First-principles data

Formula & System & Functional & Remark & Mean ICOHP per F-Ga bond, added F with 2 Ga neighbors [eV] & ICOBI bond index of the F–Ga bonds, averaged over added F with Ga coordination number 2 \\
\hline
GaAs(110) + 1.5 F/nm² (adsorbed on the bare surface) & surface area of 1.35 nm² per cell & r²SCAN+rVV10 & a rebuilt layer, which a real surface needn't reach; from a provisional projection & -4.31 & 0.41 \\